DFT results

Ba2In3Sn2 (space group C2/m)
functional: r²SCAN
imaginary part of the interband dielectric function at 0.5 eV: 49
imaginary part of the interband dielectric function at 0.75 eV: 45
imaginary part of the interband dielectric function at 1 eV: 31
imaginary part of the interband dielectric function at 1.25 eV: 27
imaginary part of the interband dielectric function at 1.5 eV: 25
imaginary part of the interband dielectric function at 2 eV: 21